Calculated properties

Within optB88-vdW on rev-vdW-DF2 geometries, an ordered monolayer of the amine C12H27N (R-NH2 → RNH2*, R = dodecyl) on pristine (111) facet of Au (remark: not checked against measurements; without the herringbone reconstruction; a small difference, which magnifies errors) is found to have a ΔE_rxn per additional molecule for a coverage change from 3.92 to 4.58 nm⁻² (exothermic if negative) of -1.6 eV.

An ordered monolayer of the carboxylic acid C12H24O3 (R-COOH → RCOO* + ½ H2, R = 11-hydroxyundecyl) on bare Al(111) was studied in BEEF-vdW on rev-vdW-DF2 geometries (remark: not checked against measurements; a thicker slab binds a little more weakly; a small difference, which magnifies errors), where its ΔE_rxn per additional molecule for a coverage change from 3.63 to 4.15 nm⁻² (exothermic if negative) equals -1.9 eV and its ΔE_rxn per additional molecule for a coverage change from 4.15 to 4.84 nm⁻² (exothermic if negative) equals -1.9 eV.